With ωB97M-V//r2SCAN+rVV10, we obtain for the reaction Al* + 3 F* + H2(g) → Al vacancy + AlHF2(g) + HF(g) at a top Al atom (originally bonded to 4 F and 2 O) on amorphous form of AlOF (in a rebuilt form of the surface, 1.39 nm² cell) (remark: r2SCAN+rVV10 missed its lab check on which materials etch; one site of one small amorphous model) an overall energy of reaction per atom etched of 6.91 eV.

Calculations on a Cl atom (bonded to 3 Ir of the surface) of reacted SiMe3Cl (split into C3H9Si (on Ir) and Cl (on Ir)) on clean (111) surface of iridium (coverage 0.98 per nm²) with RPBE ΔSCF on r2SCAN+rVV10 geometries (remark: its lab check passed, but had no case like this; other products may be lower) yield a Cl 2p3/2 core-level binding energy relative to EF (calibrated against one experimental peak) of 198.86 eV.

Calculations on the gas-phase reaction La(iPrCp)3 + HF → La(iPrCp)2F + iPrCpH with r2SCAN-D4//PBE0-D3(BJ) (remark: not checked against measurements) yield an enthalpy of reaction at 298 K of -23.3 kJ/mol.

Calculations on the Σ5 (740)/(810)[001] asymmetric tilt grain boundary in fcc Al with LAK + Landauer transport (remark: the same calculation in r2SCAN missed its lab check) yield an ASR (area-specific resistance) of 0.402 fΩ m², an average reflection probability R for electrons incident from the (740) grain of 34.5 %, an average reflection probability R for electrons incident from the (810) grain of 37.5 % and a Landauer conductance per unit cross-sectional area of 0.8965 ×10¹⁵ S/m².

With PBEsol, we obtain for polar orthorhombic (Pca21) HfO2 with Al on 6.25% of the cation sites and compensating vacancies on 1.56% of the O sites ((001) film at -1% biaxial strain, one quasi-random Hf30Al2O63 cell, lowest unconstrained path found for polarization reversal in 32 formula units) (remark: not checked against measurements; the path passes a structure below both polar states) a transition-state energy for polarization switching, relative to the initial polar state of 37.2 meV per formula unit.

With scalar-relativistic r2SCAN, we obtain for the tin–antimony neutral-atom pair in isolation (lowest electronic state found) an energy of the HOMO with the atoms 1.4 Å apart of -4.17 eV, an energy of the HOMO with the atoms 1.5 Å apart of -4.53 eV, an energy of the HOMO with the atoms 1.6 Å apart of -4.86 eV, an energy of the HOMO with the atoms 1.8 Å apart of -5.44 eV, an energy of the HOMO with the atoms 2 Å apart of -5.89 eV and an energy of the HOMO with the atoms 2.2 Å apart of -5.76 eV.

Calculations on the gas-phase ion-pair formation e⁻ + BMe2(NH3) → BMe(NH3)⁺ + CH3⁻ + e⁻ with PBE0-D3(BJ)//ωB97X-D3(BJ) (remark: not checked against measurements) yield a thermodynamic threshold energy at 0 K of 9.56 eV.

Calculations on technetium incorporated on the gallium sublattice in beta-gallium oxide (Ga site with O coordination number 6 and average bond distance 2.00 Å, supercell moment 2 μB for charge +2, 3 μB for charge +1) with DD-r2SCAN (remark: such barriers missed their lab check, and real ones can be far lower) yield a classical e⁻ capture barrier (CCD curve crossing, q_initial = +2) of 2.26 eV.

Calculations on the band of the symmetric C-H stretch of CH3 bonded to N (one mode per cell) at the reacting site after the step SiMe3(NMe2) → SiMe3* + NMe2* on bare monoclinic HfO2 (-111) slab (1.3 nm² cell) with PBEsol (remark: such values missed their lab check in r2SCAN+rVV10; the product may have lower forms) yield an ω_harm of 2886 cm-1.

With rev-vdW-DF2, we obtain for the band of the antisymmetric C-H stretch of CH3 bonded to N (the lower in wavenumber of 2 such; one mode per cell) at the reacting site after the step N-H* + SiMe2(NMe2)2 → N-SiMe(NMe2)2* + CH4 on (0001)-oriented β-Si3N4 with 6.0 NH2 and 6.0 NH surface species per nm² (1.5 nm² cell) (remark: the product may have lower forms) a bond length averaged over the stretching bonds of 1.109 Å.

Calculations on substitutional magnesium (Mg_In) near the interface in an amorphous Al2O3-on-In3GaZn2O8 stack, both layers amorphous (2.4 Å into the amorphous In3GaZn2O8 from interface 1) with HISS (remark: one site in one model; shallow levels aren't counted; includes a wider rearrangement of the stack) yield a stable charge state q at EF = EV (amorphous In3GaZn2O8) of 1 e and an equilibrium charge state at EF = EC in a-In3GaZn2O8 of -1 e.

With r2SCAN + Boltzmann transport with a constant mean free path, we obtain for CsCl-type LiAg (r2SCAN structure) (remark: this method missed its lab check) an ordinary Hall coefficient for ωcτ ≪ 1 at 295 K (RH < 0 for electrons) of -1.21 ×10⁻¹⁰ m³/C.

With LAK on r2SCAN geometries, we obtain for a Zn atom (bonded to 4 O; 3.48 Å from the defect) at interstitial H (charge -1; as H on metal; nearest metals Ga at 1.6 Å, Zn at 2.4 Å, Ga at 3.0 Å, Ga at 3.2 Å and Zn at 3.3 Å) in amorphous Ga-Zn-O with Ga:Zn = 1:1 (remark: such values missed their lab check; a learned potential made the glass; usually not the lowest form at this charge) a ⁶⁷Zn quadrupole coupling constant (C_Q) of -14.5 MHz.

Calculations on Zr solute at the Σ7(21-30)[0001] STGB in hcp Ru (substituting for Ru 0.8 Å from the boundary plane, one solute atom per 0.61 nm²) with r2SCAN (remark: this method missed its lab check) yield a segregation energy from substitutional solution in bulk ruthenium (negative when the solute is bound) of -0.90 eV.

With scalar-relativistic r2SCAN, we obtain for the selenium–rhenium neutral-atom pair in isolation (lowest electronic state found, relative to the separate atoms) (remark: not checked against measurements; lacks spin-orbit coupling, which matters here) a two-body interaction energy at 1 Å separation of 198.8 eV, a two-body interaction energy at 1.1 Å separation of 125.4 eV, a two-body interaction energy at 1.2 Å separation of 79.57 eV, a two-body interaction energy at 1.3 Å separation of 49.85 eV, a two-body interaction energy at 1.4 Å separation of 30.13 eV and a two-body interaction energy at 1.5 Å separation of 17.38 eV.

With ωB97M-V//ωB97X-D3(BJ), we obtain for the gas-phase dissociative ionization e⁻ + Ir(PMe3) → Ir⁺ + PMe3 + 2 e⁻ (remark: not checked against measurements; a ground state's spin is unsure) a thermodynamic threshold energy at 0 K of 11.40 eV.

With r2SCAN+rVV10, we obtain for the reaction Ti* + H(Me2amd)(g) → Ti(Me2amd)* + H* (on O) (Me2amd = N,N'-dimethylacetamidinate) at a top Ti atom (originally bonded to 5 O) on unmodified anatase TiO2(101) (1.55 nm² cell) (remark: not checked against measurements; a state may be metastable) a reaction energy for uptake of the ligand of -1.12 eV.

With scalar-relativistic ωB97M-V, we obtain for an isolated pair of neutral Na and Hf atoms (lowest electronic state found, classical scattering by the repulsive part of the potential, by centre-of-mass energy) (remark: not checked against measurements) a diffusion cross-section Q⁽¹⁾ at E = 100 eV of 3.60 Å², a diffusion cross-section Q⁽¹⁾ at E = 300 eV of 2.07 Å², a diffusion cross-section Q⁽¹⁾ at E = 1000 eV of 1.07 Å² and a diffusion cross-section Q⁽¹⁾ at E = 3000 eV of 0.536 Å².

Calculations on the bcc Mo Σ13 (510)[001] symmetric tilt grain boundary containing Nb (substituting for Mo 1.3 Å from the boundary plane, one solute atom per 0.76 nm²) with r2SCAN (remark: this method missed its lab check) yield a segregation energy from substitutional solution in bulk molybdenum (negative when the solute is bound) of 0.24 eV.

With scalar-relativistic r2SCAN, we obtain for the argon–rhenium neutral-atom pair in isolation (lowest electronic state found, the interaction energy over the bare nuclei's repulsion) (remark: not checked against measurements) a screening function at an interatomic distance of 0.3 Å of 0.121, a screening function at an interatomic distance of 0.35 Å of 0.0941, a screening function at an interatomic distance of 0.4 Å of 0.0742, a screening function at an interatomic distance of 0.45 Å of 0.0587, a screening function at an interatomic distance of 0.5 Å of 0.0469 and a screening function at an interatomic distance of 0.6 Å of 0.0311.

Calculations on CH3(ads) → CH2(ads) + H(ads) on Si-terminated TaSi2(10-12) with harmonic transition-state theory on optB88-vdW//rev-vdW-DF2 (remark: the same calculation in rev-vdW-DF2 missed its lab check on barriers) yield a log10(kf/s⁻¹) at 200 °C of 5.8, a log10(kf/s⁻¹) at 300 °C of 7.1 and a log10(kf/s⁻¹) at 400 °C of 8.0.

Calculations on polar orthorhombic (Pca21) ZrO2 with Co on 6.25% of the cation sites and compensating vacancies on 3.12% of the O sites (stress-free, one quasi-random Zr30Co2O62 cell, uniform polarization reversal with the polar and spacer layers swapping roles) with PBEsol (remark: the same calculation in r2SCAN+rVV10 missed its lab check; real films switch at far lower fields) yield an ideal coercive field from the steepest point of the switching energy profile, forward of 8.4 MV/cm and an intrinsic coercive field from the maximum slope of the switching path, backward of 3.4 MV/cm.

With a collision-limit estimate on PBE0-D3(BJ), we obtain for the gas-phase reaction Co(tBu-dad)2 → Co(tBu-dad) + tBu-dad (tBu-dad: 1,4-di-tert-butyl-1,4-diazabutadiene) (remark: not checked against measurements; a ground state's spin is unsure) an upper limit of log10 k∞ (k∞ in s⁻¹) at 200 °C of -16.2, an upper limit of log10 k∞ (k∞ in s⁻¹) at 300 °C of -9.6 and an upper limit of log10 k∞ (k∞ in s⁻¹) at 400 °C of -5.1.

Calculations on P_N–F_i in wurtzite gallium mononitride (charge 0, spin 1/2, about Cs symmetry, nucleus: Ga with 4 N at 1.96 to 1.98 Å, 3.18 Å from the atom with the most spin) with DD-PBE0 on HSE06 geometries (remark: this charge is never the stable one; rough, as it's sensitive to the k-mesh; the isotropic part lacks core polarization) yield an A_iso(⁶⁹Ga) of -6.91 MHz and a ⁶⁹Ga anisotropic hyperfine parameter b (A∥ = a + 2b) of 0.41 MHz.

With r2SCAN-D4//ωB97X-D3(BJ), we obtain for gaseous GaH3(SMe2) (name: (dimethyl sulfide)trihydridogallium) (remark: not checked against measurements) a vertical ionization energy of 9.40 eV.

With rev-vdW-DF2, we obtain for the surface reaction cyclo[CH2CH2CH2CH2CH]* → cyclo[CH2CH2CH2CHCH]* + H* over the Si-terminated (110) plane of Mo3Si (remark: this method missed its lab check) a transition-state energy relative to the adsorbed reactant of 1.11 eV.

With HSE06-D3//r2SCAN+rVV10, we obtain for Ti(OMe)4 adsorbed on Si(111), with one H on each top Si atom (coverage 0.87 per nm², intact) (remark: not checked against measurements; counts from the monomer, though the vapour can be largely dimers) an adsorption energy (negative if bound) of -0.60 eV.

Calculations on amorphous indium gallium zinc oxide (In:Ga:Zn = 2:1:1 in atomic ratio) with interstitial hydrogen with HSE06 (relaxed in HSE06) (remark: a learned potential made the glass; not checked against measurements; the RPA puts such levels lower in energy) yield a standard deviation of ε(+1/-1) across sites (hydride only for q = -1) of 0.17 eV.

Calculations on the aqueous cleavage of the Si-O bond of SiF3-OSO2OH (a cluster model of SiO2 in sulfuric acid) by HF2⁻ (3 further explicit waters, etchant at 1 mol/L, associative path) with LC-ωPBE-D3(BJ)/SMD//B3LYP-D4 (remark: this method missed its lab check) yield a Gibbs free energy of association of the separated reactants into the reactant complex at 25 °C of -60.4 kJ/mol, a Gibbs free energy of the first intermediate (adduct) relative to the separated reactants at 25 °C of -110.0 kJ/mol, a ΔG(separated reactants → transition state 2) for forming the Si–O bond at 25 °C of -88.9 kJ/mol, a ΔG(IM2) relative to isolated reactants (adduct, T = 25 °C) of -110.9 kJ/mol, a relative Gibbs energy of transition state 3 (Si-O cleavage and 2 H transfers, separated reactants = 0, 25 °C) of -93.4 kJ/mol and a product-complex free energy at 25 °C, referenced to the free reactants of -140.0 kJ/mol.

With PBE0-D3(BJ)//ωB97X-D3(BJ), we obtain for the gas-phase ion-pair formation e⁻ + Zr(vinyl)Cl3 → Zr(vinyl)Cl2⁺ + Cl⁻ + e⁻ (remark: not checked against measurements) a thermodynamic threshold energy at 0 K of 8.35 eV.

Calculations on C (space group Fd-3m) (in uniaxial strain normal to (100), lateral lattice held) with r2SCAN (remark: not checked against measurements; approximate; only a few wavevectors were tested) yield a Cauchy stress at the first lattice instability (elastic type) of 222.6 GPa and a critical engineering tensile strain εc for the first lattice instability of 31.7 %.

Calculations on the gas-phase reaction TeH(OMe) → TeH + OMe with r2SCAN-D4//PBE0-D3(BJ) (remark: not checked against measurements; spin-orbit coupling is treated only roughly) yield a bond dissociation energy at 298 K (as an enthalpy) of 180.3 kJ/mol.